Computed values

We ran MACE-MPA-0 (machine-learned potential) on Ni2GeSi (space group P21) and found that its shear modulus (Hill average) is 44.60 GPa, its Young's modulus (Hill average) is 122.2 GPa, its Poisson's ratio (Hill average) is 0.370, its longitudinal speed of sound in a polycrystal is 5.373 km/s, its transverse speed of sound in a polycrystal is 2.441 km/s and its elastic Debye temperature is 356.9 K.
When a neutral vacant hafnium site (site 1 of 3) in Hf3P2 (space group Pnma) (simulation box of 40 atoms) is calculated with DFT-PBEsol, the mean outward shift of the defect site's first shell of neighbours is -0.005 Å and the largest shift of a host atom is 0.111 Å.
We ran DFT-PBE on the (11-20) facet of PbGeCSi (space group R3m) (film 3.8 angstroms in thickness) and found that its ionization potential is 4.78 eV.
When the (010) facet of ordered Ta0.75Nb0.25C (space group C2/m) (film 4.7 angstroms in thickness) is calculated with DFT-r2SCAN, the mean distance to the nearest neighbour is 2.171 Å, the distance between the film's outermost nuclei is 3.198 Å and the shortest distance between two atoms is 2.096 Å.
When the (100) facet of orthorhombic CuSe2 (film 12.7 angstroms in thickness) is calculated with DFT-r2SCAN, the density of states within about 0.2 eV of the Fermi level is 0.507 states/eV per atom.
We ran SevenNet-0 (machine-learned potential) on ordered Mg0.5Cd0.5S0.5Se0.5 (space group P3m1) and found that its formation energy is -0.98 eV per atom.
We ran DFT-PBEsol on the (11-20) surface of CdHgSTe (space group R3m) (6.5 Å film) and found that its mean distance to the nearest neighbour is 2.559 Å, its distance between the film's outermost nuclei is 5.010 Å and its shortest distance between two atoms is 2.455 Å.
We ran DFT-r2SCAN on PbIn (space group I-4m2) and found that its density of states within about 0.4 eV of the Fermi level is 0.534 states/eV per atom.
We ran PBEsol+D3(BJ) on a free-standing 2D crystal of gray As (1-layer) and found that its cleavage energy is 1.00 J/m².
When germanium incorporated on the antimony sublattice (next to 1 B and 3 Ga) in GaBSb2 (space group R3m) (x_Ge = 12.5%) is calculated with DFT-r2SCAN (remark: doubtful), the lattice constant c is 19.98 Å.
When the (100) facet of AlGaInSb3 (space group Imm2) (film 4.4 angstroms in thickness) is calculated with PBE+D3, the calculated band gap is 0.92 eV.
We ran DFT-r2SCAN on Ir3Co (space group Pm-3m) and found that its bulk modulus is 351 GPa.